Crystal & Space group & Functional & Remark & Result \\
\hline
Al5P2As3 & R3m & PET-MAD-S 1.6 (machine-learned potential) & - & shear modulus (Hill average) 42.44 GPa; Young's modulus (Hill average) 106.4 GPa; elastic constant C11 136.9 GPa; elastic constant C12 43.99 GPa; elastic constant C13 34.78 GPa; elastic constant C33 146.3 GPa \\
TaIrCoNi & Pmmm, no. 47 & SevenNet-l3i5 (machine-learned potential) & - & shear modulus (Hill average) 67.48 GPa; Young's modulus (Hill average) 185.8 GPa; Poisson's ratio (Hill average) 0.376; longitudinal speed of sound in a polycrystal 4.713 km/s; transverse speed of sound in a polycrystal 2.099 km/s; elastic Debye temperature 297.6 K \\
ordered Ga$_{0.5}$Al$_{0.5}$Bi & P$\bar{4}$m2, no. 115 & PET-MAD-S 1.6 (machine-learned potential) & - & shear modulus (Hill average) 23.47 GPa; Young's modulus (Hill average) 59.68 GPa; elastic constant C11 80.64 GPa; elastic constant C12 17.19 GPa; elastic constant C13 33.10 GPa; elastic constant C33 63.87 GPa \\
Li$_{3}$Ag$_{3}$PAs & P3m1, no. 156 & MACE-MPA-0 (machine-learned potential) & - & shear modulus (Hill average) 17.77 GPa; Young's modulus (Hill average) 48.11 GPa; elastic constant C11 92.89 GPa; elastic constant C12 57.92 GPa; elastic constant C13 26.04 GPa; elastic constant C33 92.64 GPa \\
MoFe2Al & I4/mmm & EAM (force field) & doubtful & shear modulus (Hill average) 55.03 GPa; Young's modulus (Hill average) 146.7 GPa; Poisson's ratio (Hill average) 0.333; longitudinal speed of sound in a polycrystal 5.556 km/s; transverse speed of sound in a polycrystal 2.779 km/s; elastic Debye temperature 388.2 K \\
Rb$_{6}$BiAs & P4/mmm, no. 123 & LDA & - & shear modulus (Hill average) 9.90 GPa; Young's modulus (Hill average) 25.42 GPa; elastic constant C11 37.83 GPa; elastic constant C12 4.07 GPa; elastic constant C13 17.00 GPa \\
Mg$_{2}$Cu$_{3}$O$_{5}$ & R3m, no. 160 & MACE-MPA-0 (machine-learned potential) & - & shear modulus (Hill average) 22.13 GPa; Young's modulus (Hill average) 62.52 GPa; elastic constant C11 177.3 GPa; elastic constant C12 108.9 GPa; elastic constant C13 84.61 GPa; elastic constant C33 165.3 GPa \\
WMoSe4 & P-6m2 & LDA & - & shear modulus (Hill average) 41.98 GPa; Young's modulus (Hill average) 100.2 GPa; elastic constant C11 202.3 GPa; elastic constant C12 42.87 GPa; elastic constant C13 13.39 GPa \\